Calculated properties

formula, space group, system, method, remark, result
Zn2GeSiN4, I-4, -, PET-OMat-S (machine-learned potential), -, formation energy per atom -0.54 eV/atom
Ge₃C, P3m1, -, PET-MAD-S 1.6 (machine-learned potential), -, bulk elastic modulus 95 GPa
Hg₂Ga₂S₃Se, Cm, -, DFT-r2SCAN, doubtful: it includes the strain energy of another functional's geometry, formation energy per atom -0.32 eV/atom
Zr₂Fe₂Al, Immm, -1.5% [100] uniaxial strain, DFT-HSE06, -, min. optical phonon freq. at Γ (imag. as negative) 131.8 cm^-1